{"compound": "fluorinated monoclinic HfO2(-111), with 18.3 F per nm²", "system": "N atom (bonded to 2 C and Si) of intact adsorbed SiH3(NiPr2), coverage 0.76 per nm²", "method": "r²SCAN+rVV10", "remark": "the surface is metastable, as it has a lower form; a bond of the surface opens", "N–C bond length [angstrom]": 1.48, "N–Si bond length [angstrom]": 1.68, "height relative to the topmost heavy atom of the surface before adsorption [angstrom]": 2.4}
{"compound": "Cl-terminated Si0.5Ge0.5(100)-(2×1) (one Cl per dimer atom)", "system": "N atom (in C8H24HfN4; bonded to 2 C and Hf; one of 3 alike) of reacted Hf(NMe2)4 (turned into C8H24ClHfN4 (with Cl from the slab, on Si)), surface coverage 0.82 nm⁻²", "method": "r²SCAN+rVV10", "remark": "one random arrangement of the alloy; other products may be lower", "N–C bond length [angstrom]": 1.45, "N–Hf bond length [angstrom]": 2.05, "height relative to the topmost heavy atom of the surface before adsorption [angstrom]": 2.7}
{"compound": "(111) facet of In2O3 in the bixbyite structure, hydroxylated to 3.4 bridging OH per nm²", "system": "N atom (in C9H17N2Zr; bonded to 2 C and Zr, and to In of the surface) of the adsorbed product of the step O-H* + ZrCp(NMe2)3 → O-Zr(C5H5)(NMe2)2* + HNMe2, surface coverage 0.56 nm⁻²", "method": "r²SCAN+rVV10", "remark": "the product may have lower forms", "N–C bond length [angstrom]": 1.47, "N–Zr bond length [angstrom]": 2.19, "adsorbate–substrate bond distance d(N–In) [angstrom]": 2.44, "height relative to the topmost heavy atom of the surface before adsorption [angstrom]": 0.8}
{"compound": "β-Si3N4 (0001) with surface densities of 6.0 nm⁻² for NH2 and 6.0 nm⁻² for NH", "system": "N atom (in C8H21N3Ta; bonded to C and Ta) of the adsorbed product of the step N-Ta(NtBu)(NEt2)2* + NH3 → N-Ta(NtBu)(NH2)(NEt2)* + HNEt2 (earlier: Ta(NtBu)(NEt2)3 binds at N-H and loses NEt2 as HNEt2), surface coverage 0.67 nm⁻²", "method": "r²SCAN+rVV10", "remark": "the product may have lower forms", "N–C bond length [angstrom]": 1.44, "N–Ta bond length [angstrom]": 1.79, "height relative to the topmost heavy atom of the surface before adsorption [angstrom]": 2.6}
{"compound": "silicon (100) surface in the 2×1 reconstruction with one fluorine atom bonded to each dimer atom", "system": "N atom (bonded to 2 C and Zr; one of 2 alike) of intact adsorbed ZrCp(NMe2)3, surface coverage 0.85 nm⁻²", "method": "r²SCAN+rVV10", "remark": "at best metastable, as a reacted form is lower", "N–C bond length [angstrom]": 1.45, "N–Zr bond length [angstrom]": 2.06, "height relative to the topmost heavy atom of the surface before adsorption [angstrom]": 2.9}
{"compound": "hydroxylated anatase TiO2(001), with 4.7 terminal OH per nm²", "system": "N atom (in C4H12NSi; bonded to 2 C and Si) of the adsorbed product of the step O-H* + SiH2(NEt2)2 → O-SiH2(NEt2)* + HNEt2, coverage 0.78 per nm²", "method": "r²SCAN+rVV10", "remark": "the real surface's full reconstruction is left out; the product may have lower forms", "N–C bond length [angstrom]": 1.46, "N–Si bond length [angstrom]": 1.69, "height relative to the topmost heavy atom of the surface before adsorption [angstrom]": 2.1}
{"compound": "clean InP(110) slab", "system": "N atom (bonded to 2 C and Si) of intact adsorbed SiMe2(NMe2)2, surface coverage 0.68 nm⁻²", "method": "r²SCAN+rVV10", "N–C bond length [angstrom]": 1.45, "N–Si bond length [angstrom]": 1.70, "height relative to the topmost heavy atom of the surface before adsorption [angstrom]": 3.3}
{"compound": "bare GaN(10-10)", "system": "N atom (bonded to 2 C and Sn, and to Ga of the surface; one of 2 alike) of intact adsorbed Sn(NMe2)4, coverage 1.01 per nm²", "method": "r²SCAN+rVV10", "N–C bond length [angstrom]": 1.47, "N–Sn bond length [angstrom]": 2.39, "adsorbate–substrate bond distance d(N–Ga) [angstrom]": 1.96, "height relative to the topmost heavy atom of the surface before adsorption [angstrom]": 1.9}
{"compound": "(101) surface of α-cristobalite SiO2 with a single-silanol density of 4.9 nm⁻²", "system": "N atom (in a molecule with no bond to the surface; bonded to 2 C and Zr; accepting an H bond from O; one of 3 alike) of intact adsorbed ZrCp(NMe2)3, surface coverage 0.61 nm⁻²", "method": "r²SCAN+rVV10", "remark": "at best metastable, as a reacted form is lower", "N–C bond length [angstrom]": 1.47, "N–Zr bond length [angstrom]": 2.18, "hydrogen-bond distance to the H of the donor O–H group [angstrom]": 1.43, "height relative to the topmost heavy atom of the surface before adsorption [angstrom]": 2.0}